We ran r2SCAN+rVV10 on BaZnIn in #12 and found that its B0 is 30 GPa.
When CoRu3Ga in #8 is calculated with r²SCAN, the V/N is 13.2 A^3/atom.
When LaCrO4 in #14 is calculated with HSE06, the computed Eg is 2.31 eV.
When Ag2CdSnSe2S2 in #5 is calculated with r2SCAN+rVV10, the volumetric mass density is 5.40 g/cm3, the ΔE vs. competing phases is 20 meV atom⁻¹ and the E_coh is 3.24 eV per atom.